DFT results

Calculations on Cl at the [1-100](11-22) STGB in hcp Ru (tilt axis [1-100], boundary plane (11-22)) (one segregated atom for every 0.95 nm² of boundary) with RPBE (remark: the same calculation in r2SCAN missed its lab check) yield a segregation energy from a substitutional site in bulk Ru (negative if bound) (most stable site) of -0.81 eV.